[DFT-r2SCAN] CaPt2Al2 (P4/nmm, tetragonal): mean net atomic charge of Ca from Bader analysis = 1.44 e, mean net atomic charge of Pt from Bader analysis = -2.59 e, mean net atomic charge of Al from Bader analysis = 1.87 e
[r2SCAN+U] CuVO3F (P-1, triclinic): mean net atomic charge of Cu from Bader analysis = 1.35 e, mean net atomic charge of V from Bader analysis = 2.38 e, mean net atomic charge of O from Bader analysis = -1.00 e, mean net atomic charge of F from Bader analysis = -0.74 e
[DFT-r2SCAN] BaAg2Au9 (R-3m): optical absorption per unit volume of a small spherical particle in water between 400 and 700 nm = 26 μm²/μm³, optical absorption per unit volume of a small spherical particle in water between 700 and 1350 nm = 5.2 μm²/μm³
[DFT-r2SCAN] WCoNiRu (Pmmm, orthorhombic): Re ε_r at 633 nm wavelength = -3.3, imaginary part of the relative permittivity at 633 nm = 42
[r2SCAN+rVV10] C13H14ClN3O3Pt (P-1, triclinic): distance between the nearest hydrogen and oxygen atoms = 0.97 Å, distance between the nearest nitrogen and hydrogen atoms = 1.04 Å, distance between the nearest hydrogen and carbon atoms = 1.08 Å, distance between the nearest nitrogen and carbon atoms = 1.30 Å, distance between the nearest carbon and oxygen atoms = 1.33 Å, smallest carbon–carbon separation d_min = 1.37 Å
[r2SCAN+rVV10] CeAuSb (P6_3/mmc, hexagonal): Re ε_r at 633 nm wavelength = 11, imaginary part of the relative permittivity at 633 nm = 20
[DFT-r2SCAN] KLi2PbF8 (P-1, triclinic): formation enthalpy = -2.5 eV/atom
[DFT-r2SCAN] YRu4P2 (P4_2/mnm, tetragonal): mean net atomic charge of Y from Bader analysis = 1.75 e, mean net atomic charge of Ru from Bader analysis = -0.13 e, mean net atomic charge of P from Bader analysis = -0.63 e
[DFT-r2SCAN] Sr2PtIn6 (P-3m1, trigonal): ⟨V_Bader⟩(Sr) = 20.4 Å³, ⟨V_Bader⟩(Pt) = 28.2 Å³, ⟨V_Bader⟩(In) = 27.8 Å³
[DFT-r2SCAN] Sc3MnAl3Sn2 (P-62m, hexagonal): mean net atomic charge of Sc from Bader analysis = 1.46 e, mean net atomic charge of Mn from Bader analysis = -1.70 e, mean net atomic charge of Al from Bader analysis = 0.55 e, mean net atomic charge of Sn from Bader analysis = -2.16 e
[DFT-r2SCAN] CeNi2Al3 (P6/mmm, hexagonal): Re ε_r at 633 nm wavelength = -0.13, imaginary part of the relative permittivity at 633 nm = 13
[DFT-r2SCAN] TaMnFeGa (F-43m, cubic): density of states at the Fermi energy including spin-orbit interaction = 0.32 per eV per atom